First-principles data

Sn2Pb3CGe4 [Imm2]
functional: PET-OMAD-S (machine-learned potential)
lowest ω_opt(Γ) (< 0 if imaginary): 22.32 cm^-1

titanium(III) nitride (TiN), same cell size and shape as ZrN
functional: GGA-PBEsol
mean nearest-neighbor separation: 2.276 angstrom
average of the 6 shortest interatomic distances from the Ti site: 2.276 angstrom

ordered Hf₀.₅Zr₀.₂₅Ti₀.₂₅S₂ [P4̄2m, no. 111], at p = 5 GPa
functional: GGA-PBE
remark: doubtful
directionally averaged hole effective mass (harmonic mean): 0.816 mₑ

GaP [R-3m]
functional: WC
calculated minimum direct band gap: 1.137 eV
lab value: GaP (phase not stated): smallest direct gap 2.77 eV (4 K)

Cd2AsI [P-6m2], at 0.5 GPa
functional: LAK
density of states within about 0.2 eV of the Fermi energy: 0.168 states/eV per atom
mean carrier speed at the Fermi energy: 4.498 10⁵ m/s

ordered Ga₀.₅Al₀.₅P [P4̄m2, no. 115], -1.5% strain applied along the [100] axis
functional: CHGNet 0.3.0 (machine-learned potential)
V/N: 20.8 Å³/atom

BiMnO₂S [P4mm, no. 99], same cell size and shape as BiCoO₂S
functional: AM05
magnetic moment: 0.80 μB/atom

ordered W₀.₇₅Mo₀.₂₅Se₂ [P6̄m2, no. 187], under biaxial strain of -0.5% in the (0001) plane
functional: PBE+D3(BJ)
directionally averaged hole effective mass (harmonic mean): 0.910 mₑ
ΔE vs. the undeformed cell: 0.767 meV/atom
average of the two in-plane principal stresses (tension taken as positive): -1.174 GPa

B2 osmium monosilicide
functional: PET-OMAD-S (machine-learned potential)
ΔEf: -0.41 eV atom⁻¹
lab value: OsSi (P213): formation enthalpy -65.2 kJ/mol (298 K)

SnGe7 [Cm]
functional: GGA-PBEsol
ΔEf: 0.05 eV atom⁻¹

WSiC₂ [R3m, no. 160], +1.5% strain applied along the [0001] axis
functional: GGA-PBEsol
lattice constant a: 3.080 angstrom
length of lattice vector c: 17.00 angstrom
density ρ: 8.420 g cm⁻³
mean nearest-neighbor separation: 1.934 angstrom
shortest W–X distance (X in the first shell): 2.028 angstrom
distance from W to its farthest first-shell neighbor: 2.149 angstrom

SnWO₅ [Pm, no. 6], +1.2% strain applied along the [001] axis
functional: PET-OMat-S (machine-learned potential)
ΔE vs. the undeformed cell: 0.582 meV/atom
σ (uniaxial, tension positive): 0.992 GPa